{"compound": "BiSbTe2Se", "system": "2D form", "method": "GGA-PBE", "alloy formation energy referenced to the corresponding Bi2Te2Se and Sb2Te2Se sheets [meV/atom]": 1.297}